Compound & Space group & Case & Theory & Remark & ΔE_sub [eV] \\
\hline
Cu & Fm-3m & Mo substituting for Cu, 1 in 27 & PET-OMat-S (machine-learned potential) & - & 1.9 \\
trigonal ordered Ga3.5Al0.5N3As & P3m1 & Zn_Ga (site 4 of 7), 1 in 21 & PBEsol & - & -0.7 \\
Ti3VSi8 & C2 & Ga substituting for Si (site 5 of 6), 1 in 24 & r2SCAN & - & -0.1 \\
GaBNP & - & In substituting for Ga in a sheet, 1 in 8 & r2SCAN+D3(BJ) & - & 0.9 \\
Ga3AlN2P2 & P3m1 & C substituting for N (next to 1 Al and 3 Ga), 1 in 8 & LDA & doubtful: it includes the strain energy of another functional's geometry & 2.1 \\
enargite-type Cu3PS4 & - & Se_S (site 1 of 3), 1 in 16 & r2SCAN & - & 0.5 \\
rhombohedral ordered Sr0.75Ca0.25Al2 & R3m & K_Sr (next to 12 Al, 3 Ca and 1 Sr), 1 in 12 & r2SCAN & doubtful & 1.4 \\
tetragonal Zr2PdNi3In2 & P-4m2 & Ti_Zr, 1 in 8 & r2SCAN+rVV10 & - & 0.4 \\
NaGaO2 & I-42d & Li substituting for Na, 1 in 8 & r2SCAN & - & -0.2 \\
VWRh6 & P-6m2 & Ti substituting for V, 1 in 6 & HSE06 & doubtful: it includes the strain energy of another functional's geometry & -1.3 \\
Zr4O & R-3 & C substituting for O (site 1 of 2), 1 in 6 & LDA & doubtful: it includes the strain energy of another functional's geometry & 4.7 \\
monoclinic GeCu2O4 & C2/c & S_O, 1 in 16 & LDA & doubtful: it includes the strain energy of another functional's geometry & 2.3 \\
orthorhombic MgCd2SSe2 & Imm2 & Bi_Se, 1 in 10 & MS-PBEl & doubtful: it includes the strain energy of another functional's geometry & 3.0 \\
orthorhombic CaYZn10 & Pmmm & Hg_Zn (site 2 of 5), 1 in 20 & LDA & doubtful: it includes the strain energy of another functional's geometry & 0.0 \\
Heusler ZrAu2In & Fm-3m & Pt substituting for Au, 1 in 16 & SCAN+rVV10 & doubtful: it includes the strain energy of another functional's geometry & -0.9 \\
hexagonal Mg9Si5 & P63/m & Cd_Mg (4-fold site), 1 in 18 & r2SCAN+SOC & doubtful: it includes the strain energy of another functional's geometry & 0.4 \\
tetragonal In3NP2 & I-4m2 & S_P, 1 in 10 & r2SCAN+rVV10 & - & -0.7 \\
monoclinic Cu2GeSSe2 & Cm & N_S, 1 in 6 & r2SCAN & - & 1.4 \\
γ-H2CdO2 & - & Ag_Cd, 1 in 6 & MACE-MPA-0 (machine-learned potential) & - & 2.4 \\
4H-ZnS & - & Ca_Zn (site 2 of 2), 1 in 16 & r2SCAN+rVV10 & - & -1.5 \\
chalcopyrite CdSnAs2 & I-42d & Ga_Cd, 1 in 8 & SG4 & doubtful & -0.1 \\
CrB-type NiB & - & P_B, 1 in 12 & PBEsol & - & 1.5 \\
hexagonal Ca5Bi3 & P63/mcm & Ge_Bi, 1 in 12 & PET-MAD-S 1.6 (machine-learned potential) & - & 0.6 \\
L12 PdCu3 & Pm-3m & As_Cu, 1 in 24 & HSE06 & doubtful: it includes the strain energy of another functional's geometry & -0.7 \\